Calculated properties

Crystal  Symmetry  Case  Theory  Remark  Result
trigonal Ba3Fe2NbO9  P-3m1, no. 164  substitutional Mn on the Fe site (MnFe), 1/4 substitution  HSE06  doubtful: it includes the strain energy of another functional's geometry  substitution energy -1.35 eV
trigonal ordered Ga0.25Al0.75As  P3m1, no. 156  neutral As-site vacancy (VAs) (site 4 of 8), 64-atom cell, μi = μi(pure element)  PET-OMat-S (machine-learned potential)  -  formation energy 3.51 eV
hexagonal AlCoTi  P-62m, no. 189  -  PBEsol  -  volume 13.3 Å³/atom
tetragonal N5ScZr4  I4/m, no. 87  (110) slab, film thickness 5.1 Å  PBEsol  -  density of states within about 0.2 eV of the Fermi level 0.273 states/eV per atom
FrRb4H5  Immm  (100) surface, 8.5 Å film  r²SCAN  -  electron affinity 0.50 eV
Hf2Zr2WC5  R3m  Na substituting for Hf (site 2 of 2), 1 in 6  HSE06  -  substitution energy 7.91 eV
Ba3MnN3  P63/m  (0001) surface, 10.9 Å film  HSE06  doubtful: it includes the strain energy of another functional's geometry  surface energy 0.38 J/m2
Ti2CoPd  P4/mmm  (110) surface, 9.9 Å film  r2SCAN+rVV10  doubtful  surface energy 2.21 J/m2
tetragonal Al4Cr2Zr  I4/mmm, no. 139  (101) slab, film thickness 11.8 Å  r²SCAN  -  mean distance to the nearest neighbour 2.485 Å; distance between the film's outermost nuclei 10.49 Å; shortest distance between two atoms 2.137 Å
monoclinic Co2Ni2Pt  C2/m, no. 12  (001) slab, film thickness 12.1 Å  HSE06  doubtful: the run may have ended in a false, metastable or unconverged electronic or spin state  density of states within about 0.2 eV of the Fermi level 0.255 states/eV per atom; spin polarisation near the Fermi level -18.48 %; largest spin moment on one atom 2.240 μB
rhombohedral AsInSeZn  R3m, no. 160  (11-20) slab, film thickness 4.2 Å  r2SCAN+SOC  -  theoretical band gap 2.24 eV
monoclinic AgAsGeO5  C2/c, no. 15  neutral Ag-site vacancy (VAg), 32-atom cell, μi = μi(pure element)  LDA  doubtful: it includes the strain energy of another functional's geometry  formation energy 0.62 eV
hexagonal BaGaZn  P63/mmc, no. 194  (11-20) slab, film thickness 4.4 Å  HSE06  -  theoretical band gap 0.00 eV
Cs4RbCuO2Se  P4/mmm  F substituting for O, 1 in 8  r²SCAN  doubtful  net spin moment of the cell 0.926 μB
Ta3W5  Im-3m  V substituting for Ta, 1 in 12  r2SCAN+SOC  -  density of states within about 0.4 eV of the Fermi level 0.547 states/eV per atom
MgTa2O6  P42/mnm  Cd substituting for Ta, 1 in 8  LDA  doubtful: it includes the strain energy of another functional's geometry  substitution energy 12.23 eV
rhombohedral CdHg3Te5Zn  R3m, no. 160  (11-20) slab, film thickness 4.5 Å  HSE06  -  electron affinity 3.34 eV
orthorhombic C2CoLa  Amm2, no. 38  (010) slab, film thickness 11.3 Å  r2SCAN+rVV10  -  density of states within about 0.2 eV of the Fermi level 0.267 states/eV per atom
tetragonal CuSb3Ti2  P-4m2, no. 115  substitutional Ge on the Sb site (GeSb) (5-fold site), 1/12 substitution  r²SCAN  -  density of states within about 0.4 eV of the Fermi level 0.653 states/eV per atom
monoclinic Cd4HgSeTe4  Cm, no. 8  (010) slab, film thickness 9.1 Å  PBEsol  -  electron affinity 4.08 eV
CrAs2  Cmc21  (010) surface, 22.7 Å film  r²SCAN  -  surface energy 0.91 J/m2
tetragonal AgCuIn8Ni2  P422, no. 89  (110) slab, film thickness 13.9 Å  BEEF-vdW  -  work function 4.55 eV
BaSbAs  P3m1  (11-20) surface, 14.4 Å film  MVS  -  density of states within about 0.2 eV of the Fermi level 0.430 states/eV per atom
tetragonal ClI5K2Mn  I4mm, no. 107  -  PBEsol  doubtful: the cell and its end members may not have kept one structure  energy of mixing from K2MnCl6 and K2MnI6 in the Fm-3m structure 7.606 meV/atom
rhombohedral Pb3SSn2Te4  R3m, no. 160  (11-20) slab, film thickness 6.7 Å  vdW-DF2  -  electron affinity 4.36 eV
tetragonal Cl2Rb  I4/mmm, no. 139  -  HSE06  -  theoretical widest gap near the Fermi level 3.531 eV; theoretical gap between filled and empty levels 3.531 eV
orthorhombic LiNaTe  Pnma, no. 62  (010) slab, film thickness 6.8 Å  rSCAN  doubtful: it includes the strain energy of another functional's geometry  surface energy 0.43 J/m2
hexagonal BRu  P-6m2, no. 187  substitutional Li on the Ru site (LiRu), 1/18 substitution  r²SCAN  -  lattice constant a 2.851 Å; lattice constant c 2.848 Å; mean distance from the doped site to its 6 nearest neighbours 2.188 Å; change in volume per atom -0.281 %
Sr2Au3AgAl4  C222  -  optB88-vdW  -  density of states within about 0.4 eV of the Fermi level 0.476 states/eV per atom
Fe5Pd2Pt5  -  slab model of the (100) surface, thickness: approx. 12 Å, indexing: ordered cell, substitution: Co for outermost Fe  PBEsol  -  density of states within about 0.2 eV of the Fermi level 0.861 states/eV per atom; spin polarisation near the Fermi level -38.06 %; largest spin moment on one atom 3.131 μB
tetragonal GaIn2Mg  I-4m2, no. 119  (110) slab, film thickness 6.6 Å  PBEsol  -  surface energy 0.63 J/m2
tetragonal AlPt3  P4/mbm, no. 127  substitutional Hf on the Al site (HfAl), 1/8 substitution  BLYP  -  density of states within about 0.4 eV of the Fermi level 0.565 states/eV per atom